Simulation summary

PET-OMAD-S (machine-learned potential) predicts that TiTaMo2 [Pmmm] has a K0 of 192 GPa.